r²SCAN predicts that CoSrBaN2 (C2/m, #12) has a bulk modulus of 55 GPa.
r²SCAN gives MgCaF4 (C2/c, #15) an elastic shear modulus of 43 GPa and a Young's modulus (Y) of 111 GPa.
Boltzmann equation in r2SCAN+rVV10 gives MnCa2As2 (Ibam, #72) (remark: without scattering by spins) a ratio of maximum to minimum directional lattice thermal conductivity at 300 K from the Boltzmann transport equation with the r2SCAN functional of 1.75, a lattice contribution to the thermal conductivity along the least conducting axis at 300 K, calculated by solving the BTE with the r²SCAN functional of 2.61 W/mK and a r²SCAN+rVV10 κl,avg at T = 300 K of 3.57 W/mK.
PBE0 predicts that LuInO3 (P63cm) has a magnetic moment of 0.00 μB per atom.
r²SCAN gives Ga2TeSe2 (I4_1md, #109) an elastic shear modulus of 19 GPa and a Young's modulus (Y) of 45 GPa.
r2SCAN+U with independent particles and r2SCAN+U's gap predicts that VLa3O6 (Cmc2_1, #36) has a variation of the optical absorption onset with polarisation of 0.02 eV, an ion-clamped dielectric constant within the independent-particle approximation (IPA) of 4.45, an abs. coeff. (589 nm) of 2.40 per μm and a photovoltaic efficiency limit for an absorber thickness of 50 nm of 4.6 %.
HSE gives TiCu2Cs2Te4 (C222, #21) a calculated electronic band gap of 1.56 eV.
r²SCAN gives a (111)-oriented surface of PtMgSm2O6 (P2_1/c, #14) (remark: 4f levels left out) an ionization potential of 5.27 eV.
r²SCAN gives K2Ga2Sb2O7 (P-3m1) an elastic shear modulus of 22 GPa and a Young's modulus (Y) of 57 GPa.
phonons alone in r2SCAN, at 300 K predicts that Ba2KO (Cmme, #67) has an electronic mean free path ℓ at T = 300 K from r²SCAN, with any spin–orbit coupling correction included of 15.8 nm and a r2SCAN electron-phonon resistivity at 300 K, SOC-corrected where applicable of 24.45 μΩ·cm.
r²SCAN gives Ni2ErGe2 (I4/mmm, #139) an atomic volume of 15.6 Å^3/atom.
r2SCAN+U gives Ta2MnZn2O8 (C2/c, #15) a magnetic moment of 0.00 μB per atom.
r2SCAN+rVV10, for the best-conducting or the mean polarisation gives In3Te2Se2 (R-3m, #166) (remark: above a zero of ε1 at 1.04 eV that is too damped to count) an energy of the first plasmon for the polarisation of highest conductivity or averaged over polarisations of 14.83 eV.
r²SCAN gives Gd2CaTe4 (P2/m, #10) a magnetic moment of 0.00 μB per atom.
anisotropic Eliashberg theory in r2SCAN predicts that Al2WV3C2 (P3m1, #156) has a Tc (anisotropic Eliashberg, r2SCAN) of 0.0 K.
r²SCAN predicts that Ruddlesden-Popper Zn2K3F7 has a magnetic moment of 0.00 μB per atom.
derived from displacements and Berry phases for the dielectric response (r2SCAN+U) gives Ti2MnZnO6 (R3, #146) a mean infrared-active phonon frequency of 254 cm-1.
GGA-PBEsol gives GaSr4Si3 (Pmm2, #25) a lowest intraband plasma frequency over all polarization directions of 0.75 eV, a highest Drude plasma frequency along any direction of 2.65 eV, a ħω_p,a of 2.62 eV, a plasma frequency for light polarized along b of 2.65 eV, a c-axis plasma frequency of 0.75 eV and a root-mean-square Fermi speed ⟨v_F²⟩^(1/2) of 3.91 10⁵ m/s.
HSE predicts that AlAsO3 (Pnma, #62) has a calculated Eg (direct) of 5.00 eV, a bandgap calculated with spin–orbit coupling (SOC) of 4.89 eV, a crystallographic density Dx of 5.08 g/cm³ and a signed distance to the hull of all other phases (positive above) of 277 meV/atom.
r²SCAN gives the (001) surface of Mn3FeAl4 (P4/mmm) a specific surface energy of 2.11 J/m^2.
r²SCAN predicts that a (010)-oriented surface of MgSbF5 (P2_1/c, #14) has an ionization potential of 5.89 eV.
strained cells' stresses (r2SCAN) gives Ba5B3O9CN (C222_1, #20) a longitudinal elastic constant supplied to AMSET of 96 GPa.
r²SCAN gives AlNiY2Ge5 (Amm2, #38) a spread of the SC gap Δ(k) over the FS (r2SCAN, incl. any SOC correction) of 76 %, a London magnetic penetration depth of the defect-free crystal of 60 nm, an intrinsic coherence length ξ0 (r²SCAN, SOC-corrected where applicable) of 185 nm, a r2SCAN λ⟨ω²⟩ with spin-orbit correction where applied of 175 meV² and an ω_log (r2SCAN, with any SOC correction) of 13.9 meV.
r2SCAN+U, with independent particles gives cupromolybdite (Mo2Cu3O9) (gap: own, wavelength: 193, period: 100, width: 30, height: 150) a Re(ñ) of the film at 193 nm of 2.09 and an imaginary part of the film's refractive index at 193 nm of 1.00.